Calculated properties

Crystal & Symmetry & Case & Method & Result \\
\hline
CsRbLa$_2$O$_4$ & P$\bar{6}$m2 & - & HSE06 hybrid DFT & calculated largest eigenvalue gap in the neighborhood of the Fermi level 4.451 eV; calculated energy gap between occupied and unoccupied states 4.451 eV \\
Ta$_2$WMoS$_8$ & P3m1 & vanadium incorporated on the tantalum sublattice (site 1 of 2), 1 in 6 & v2-sregTM & max. atomic spin moment m$_s$ 1.202 μ_B \\
Nb4Cr4Sn & Imm2 & - & DFT (PBEsol) & mean atomic volume 15.1 Å³ per atom \\
Ba$_4$Sr$_3$Ca$_2$ & C2/m & - & vdW-DF3-opt2 & density of states N(E) averaged over approximately E$_F$ ± 0.2 eV 1.447 states/eV per atom \\